| formula | system | theory | remark | result |
|---|---|---|---|---|
| host-network oxygen near the interface of a-InGaZnO4 covered by a-HfO2 | 0.1 Å into the amorphous InGaZnO4 from interface 2, total charge +1, reaction: O-H → H on another O, sought towards the channel's middle | HSE06 + transition-state theory with a kT/h prefactor | one path at one site in one model; not checked against measurements | log10 of the zero-point-corrected forward rate per second (at 125 °C) 1.5; log10 of the zero-point-corrected forward rate per second (at 400 °C) 6.4; log10 of the zero-point-corrected reverse rate per second (at 125 °C) 1.0; log10 of the zero-point-corrected reverse rate per second (at 400 °C) 6.1 |
| the gas-phase dissociative electron attachment e⁻ + MoO2Cl(NEtMe) → MoO2Cl⁻ + NEtMe | - | B2GP-PLYP-D3(BJ)//ωB97X-D3(BJ) | not checked against measurements; a ground state's spin is unsure | thermochemical threshold energy at 0 K 1.62 eV |